{"formula": "AlMgPt2", "sg": "P21, no. 4", "case": "(001) surface plane, 14.9 Å thin film", "xc": "PBEsol", "remark": "doubtful", "density of states within about 0.2 eV of the Fermi level [states/eV per atom]": 0.344}
{"formula": "As4SeTi4Zn", "sg": "I4/mmm, no. 139", "case": "(001) surface plane, 10.1 Å thin film", "xc": "PBEsol", "density of states within about 0.2 eV of the Fermi level [states/eV per atom]": 0.742}
{"formula": "β-AlCo", "xc": "PBEsol", "density of states within about 0.2 eV of the Fermi level [states/eV per atom]": 0.440}
{"formula": "TiCrCN", "sg": "R3m", "case": "(11-20) surface, 5.9 Å film", "xc": "PBEsol", "remark": "not the ground state", "density of states within about 0.2 eV of the Fermi level [states/eV per atom]": 0.697, "largest spin moment on one atom [μB]": 0.000}